DFT results

Crystal & Space group & Case & Method & Unit-cell parameter a [Å] & Length of lattice vector b [Å] & Lattice constant c [Å] & Mass density [g cm⁻³] & Average nearest-neighbor distance ⟨d$_{NN}$⟩ [Å] & Shortest As–neighbor distance in the first coordination shell [Å] \\
\hline
Al2AsGaInSb3 & Pm & uniaxially strained by +2% along [010] & r2SCAN & 7.100 & 4.408 & 7.463 & 4.825 & 2.608 & 2.509 \\